DFT results

Q: What does PBEsol give for GdNiAl3 (space group I4mm)?
A: The E_f is -0.55 eV/atom.